Calculated properties

Compound	Symmetry	Case	Theory	Result
tetragonal ZrTiPd2Cu2Al2	P-4m2	-	PET-MAD-S 1.6 (machine-learned potential)	average volume per atom 15 A^3/atom
cubic CdRhNiHg	F-43m	-	MACE-MPA-0 (machine-learned potential)	polycrystalline longitudinal elastic wave velocity v_l 3.664 km s⁻¹; polycrystalline transverse sound velocity 1.526 km s⁻¹; Debye characteristic temperature from elastic data 202.2 K
monoclinic Ga2AlInP4	Cm	-	evGW@r²SCAN	calculated bandgap 1.3 eV
hexagonal LaPt	P63/mmc	-	r2SCAN	ρ_ph(300 K) in the ab plane 25.34 uOhm cm; c-axis resistivity due to electron-phonon scattering at 300 K 12.81 uOhm cm; e-ph coupling constant 0.333; electron mean free path (EMFP) at 300 K 8.589 nm
Y4Au3Li	P4/mmm	-	HSEsol	DOS within ~0.2 eV of E_F 0.459 states/eV per atom
Pt3S2Se2Te2	P3m1	-	rVV10	incompressibility 56 GPa
tetragonal Ca4AsSbO	I4mm	+1.6% biaxial strain in the (100) plane, other dimensions held	HSE06	calculated bandgap 1.8 eV
orthorhombic HfWSi	Pnma	-	r2SCAN	average volume per atom 16 A^3/atom